Computed values

[r2SCAN meta-GGA] Sr4LiB3N6 (space group #229): net magnetization = 0.0 μB/atom
[r2SCAN meta-GGA] NbBaK5As4 (space group #9): net magnetization = 0.0 μB/atom
[r2SCAN meta-GGA] Ga26NbAs27 (space group #216): net magnetization = 0.0 μB/atom
[HSE06 hybrid DFT] Rb2SiAs2 (space group #72): net magnetization = 0.0 μB/atom
[r2SCAN meta-GGA] CsAs3O8 (space group #15): net magnetization = 0.0 μB/atom
[rev-vdW-DF2] In3Te4 (space group #166): net magnetization = 0.0 μB/atom
[r2SCAN meta-GGA] AgPd9Ta2 (space group #123): net magnetization = 0.0 μB/atom
[r2SCAN meta-GGA] AlMg11Ca (space group #12): net magnetization = 0.0 μB/atom